Calculated properties

[r²SCAN+rVV10, harmonic] GeBrF in Pna2_1: lowest optical phonon at Γ (negative if imaginary) by r2SCAN = 27 cm⁻¹, highest phonon at Γ without the LO shift by r2SCAN = 434 cm⁻¹, lowest phonon among the waves that double the cell (negative if imaginary) by r2SCAN = 19 cm⁻¹, most imaginary phonon (negative, or 0 if there is none) by r2SCAN = 0 cm⁻¹, top of the phonon spectrum by r2SCAN = 480 cm⁻¹, mean phonon frequency by r2SCAN = 160 cm⁻¹
[r²SCAN+rVV10] (11-26) Na4CoGa3O8 surface in R-3m, spin-restricted: surface energy = 1.4 J/m2
[r2SCAN meta-GGA] (1 2 0) BaBi3O4TeI surface in Pmn2_1 (remark: perhaps lowered by a distortion): surface energy = 0.4 J/m2
[r²SCAN+rVV10] HgTe6 in C2: theoretical band gap = 0.7 eV
[r2SCAN meta-GGA] GeO2 in Pmn21, (010) surface: surface energy = 0.9 J/m2
[Boltzmann equation in r²SCAN] Os2TaAl in Fm-3m, temperature: 300: mean width of the phonons, as a share of their frequency, at 300 K by the Boltzmann equation in r2SCAN = 0.27 %, share of the lattice thermal conductivity that is tunnelling between modes at 300 K by the Boltzmann equation in r2SCAN = 0.29 %
[AMSET without the carriers' screening of phonons (r²SCAN's bands fitted to HSE06's, with spin-orbit coupling)] TiFeCoAl in F-43m, temperature: 300, bands: hse06, carriers: electrons, doping: 19: Seebeck coefficient with 10¹⁹ electrons per cm³ at 300 K by AMSET = -477 μV/K, peak power factor with electrons at 300 K by AMSET = 114.0 μW/(cm K²), peak power factor with electrons at 300 K by AMSET along the best axis = 114.0 μW/(cm K²), ratio of the best axis's peak power factor with electrons at 300 K by AMSET to the worst axis's at that doping = 1.0, peak figure of merit with electrons at 300 K for an assumed lattice = 1.79
[HSE06+D3] BONH2 in P2_1/m: theoretical band gap = 6.1 eV
[r²SCAN+U] V2Si3O9 in P321: largest atomic moment = 1.47 μB, magnetisation = 0.00 T, lead of parallel spins over the best other order = -110 meV per magnetic atom
[r2SCAN meta-GGA] Ba3Pd2S in Cmmm, (010) surface: surface energy = 0.3 J/m2
[r²SCAN, with independent particles] MoPd3Pt3 in P6_3/m: film's extinction coefficient k at 193 nm = 1.93, film's refractive index n at 193 nm = 1.05
[r2SCAN meta-GGA] SbN in R3m: net moment = 0.0 μB/atom